DFT results

crystal & symmetry & method & result \\
\hline
ZnLiKO$_2$ & No. 119 & HSE06 hybrid DFT & net spin moment 0.00 Bohr magnetons per atom \\
Co$_{12}$BaB$_6$ & No. 166 & r2SCAN meta-GGA & formation energy from the elements -0.13 eV/atom \\